DFT results

1. NbS2Cl2 (C2/m, #12), under uniaxial strain of -0.8% in the [100] direction: GLLB-SC (remark: doubtful) harmonic average of the effective mass of holes over crystal directions 2.233 mₑ
2. alpha-Al2O3 (R-3c, #167): PBEsol (remark: doubtful) harmonic average of the effective mass of holes over crystal directions 1.186 mₑ
3. rhombohedral BaTiO3, +2% equibiaxial strain in (0001): PBE harmonic average of the effective mass of holes over crystal directions 1.398 mₑ
4. Al4TeSe2S (P3m1), +1.6% uniaxial strain along [1-100]: LDA harmonic average of the effective mass of holes over crystal directions 0.308 mₑ